{"formula": "nickel monosilicide", "sg": "No. 62", "case": "free-standing [100] NW (diameter 0.64 nm), wire stoichiometry Ni7Si7, 14-atom 1D unit cell, axial current, 300 K, resolved by projection on spheres around the atoms", "xc": "r2SCAN", "remark": "partly reconstructed from the ideal cut; magnetic here, unlike the bulk, perhaps spuriously; functionals differ widely on its moments; another spin state competes", "relative contribution of under-coordinated atoms to the ballistic conductance [%]": 98.0}
{"formula": "copper dialuminide", "sg": "No. 140", "case": "freestanding 0.57-nm-thick (110)-oriented thin film, ordered fluorine adsorption at 4.9 atoms/nm² on the upper face of a slab of 5 atomic planes, each side ending in Al initially 1.35 Å from the Al plane beneath, conduction along [001] at 300 K, decomposed by atomic-sphere weights", "xc": "r2SCAN", "fraction of the ballistic conductance carried by the adsorbed F atoms [%]": 3.4, "G_layer/G_total (ballistic, layer 1 from the top, Al) [%]": 18.6, "G_layer/G_total (ballistic, layer 2 from the top, Al) [%]": 6.2, "G_layer/G_total (ballistic, layer 3 from the top, Cu) [%]": 41.7, "G_layer/G_total (ballistic, layer 4 from the top, Al) [%]": 8.4, "G_layer/G_total (ballistic, layer 5 from the top, Al) [%]": 21.8}